Calculated properties

SevenNet-l3i5 (machine-learned potential) gives In3Ni5 (#65) an arithmetic mean of the Voigt and Reuss shear moduli of 32.87 GPa, an E_VRH of 91.14 GPa, a νH of 0.386, a longitudinal wave speed cL in a polycrystal of 4.396 km s⁻¹, a transverse wave speed cT in a polycrystalline solid of 1.893 km s⁻¹ and a Debye temperature from elastic wave velocities of 261.5 K. AM05 gives AgYTe2 (#164) an arithmetic mean of the Voigt and Reuss shear moduli of 22.75 GPa, an E_VRH of 60.20 GPa, a C11 of 87.55 GPa, a C12 of 39.27 GPa and a C13 of 40.56 GPa. PET-OMAD-S+D3(BJ) (machine-learned potential) predicts that La2GeBr2 (#164) (remark: doubtful: it relaxed to a cell whose proportions differ from the given one's by over 8%) has an arithmetic mean of the Voigt and Reuss shear moduli of 13.57 GPa, an E_VRH of 35.74 GPa, a C11 of 64.03 GPa, a C12 of 36.49 GPa, a C13 of 31.01 GPa and a C33 of 26.98 GPa. Stillinger-Weber (force field) gives ordered Hg0.25Zn0.75S0.5Se0.5 (#25) an arithmetic mean of the Voigt and Reuss shear moduli of 24.07 GPa, an E_VRH of 64.81 GPa, a νH of 0.346, a longitudinal wave speed cL in a polycrystal of 4.237 km s⁻¹, a transverse wave speed cT in a polycrystalline solid of 2.054 km s⁻¹ and a Debye temperature from elastic wave velocities of 243.4 K.